Pd4RhTi5(101) (space group P4/mmm), 8.4 Å film by HSE06 => theoretical E_gap 0.00 eV
In2CuPd8, film, in (100) orientation,, about 13 Å thick (on the ordered crystal's own axes), with Ga for the outermost In by r2SCAN => theoretical E_gap 0.00 eV
SnGa2Co2 (space group P-3m1) by LDA => theoretical E_gap 0.00 eV
Ge4TeS3Se4 (space group P1) by EV93 => theoretical E_gap 1.13 eV
BiHgBaK (space group F-43m) by DD-r2SCANH (remark: doubtful: the k-points may have missed a band edge, or a crossing of bands) => theoretical E_gap 1.31 eV
Ti6N2O(10-10) (space group P-31m), 17.8 Å film by HSE06 => theoretical E_gap 0.00 eV
InAu4Pd (space group C2/m) by HSE06 => theoretical E_gap 0.00 eV
In2Ba3Ge2 (space group Immm) by PBEsol => theoretical E_gap 0.00 eV
Mo2WSTe4Se (space group Cm) by HSE06 => theoretical E_gap 1.34 eV
Sn2Lu, film, in (001) orientation,, about 8 Å thick, with Sc for the outermost Lu by LDA => theoretical E_gap 0.00 eV
Ca3SeTe2 (space group P-3m1) by HSE06 => theoretical E_gap 2.32 eV
YMg2As2, film, in (11-20) orientation,, about 11 Å thick (on the ordered crystal's own axes), with Cd for the outermost Mg by HISS+SOC => theoretical E_gap 0.00 eV